DFT-PBEsol gives Al3Co4Ge [Pmmm, no. 47] a density of states within about 0.2 eV of the Fermi energy of 0.525 states/eV per atom, a DOS spin polarization near E_F of 46.53 %, a largest single-site spin moment (m_max) of 0.429 μB, a magneto-crystalline anisotropy energy per atom (positive values indicate an easy axis) of -0.001 meV per atom, a K_u of -0.011 MJ/m³ and an orbital magnetic moment μ_L of the most magnetic species of 0.014 μB.

r2SCAN+rVV10 predicts that Al4AuNi7 [Pm, no. 6] has a density of states within about 0.4 eV of the Fermi energy of 0.527 states/eV per atom.

r2SCAN+rVV10 gives VTiSTe3 [P3m1, no. 156] a net magnetic moment μ of 0.24 μB per atom.

DFT-PBEsol predicts that GaIn3As2Sb2 [Pmm2, no. 25] (biaxially strained by +3% in the (001) plane, cell otherwise fixed) has a calculated band-gap energy of 0.00 eV.

PET-MAD-S 1.6 (machine-learned potential) predicts that Li2CuAsS4 [Pc] has a polycrystalline shear modulus in the Voigt-Reuss-Hill approximation of 19.34 GPa, an E_VRH of 50.42 GPa, a ν_H of 0.304, an isotropic aggregate V_P of 4.817 km s⁻¹, a transverse elastic wave velocity in the polycrystal of 2.558 km s⁻¹ and a Debye temperature derived from elastic moduli of 315.1 K.

rVV10 gives ZrSPo [Pnma, no. 62] (remark: without LO-TO splitting) a highest-frequency Γ mode without LO–TO splitting of 299 cm^-1.

DFT (r2SCAN) predicts that cesium tetrafluoroantimonate(III) [C2, no. 5] has a lattice parameter b of 4.954 Å, a lattice constant c of 6.852 Å, a mass density of 4.222 g cm⁻³, a mean nearest-neighbour distance of 2.162 Å and a conventional-cell β of 106.2 deg.

SevenNet-l3i5 (machine-learned potential) predicts that Cd2Cu2Cs2Se3S [Cm, no. 8] (+2.25% strain along [100], no Poisson relaxation) has a strain-induced change in total energy of 1.327 meV per atom and a uniaxial normal stress (compression negative) of 0.595 GPa.

evGW@r2SCAN gives rorisite (CaFCl) [P4/nmm] (+2.4% biaxial strain in the (001) plane) a calculated band-gap energy of 10.08 eV.

DFT (r2SCAN) gives Ru3TiNbV [P4mm, no. 99] an average volume per atom of 14.6 Å3/atom.

SG4 predicts that ilmenite-type zinc metasilicate (+2% (10-10) biaxial strain) has an electron effective mass m* of 0.34 m₀.

DFT-PBEsol gives CoIr5 [Amm2, no. 38] (90° spin spiral) a density of states within about 0.4 eV of the Fermi energy of 1.291 states/eV per atom and a largest single-site spin moment (m_max) of 1.088 μB.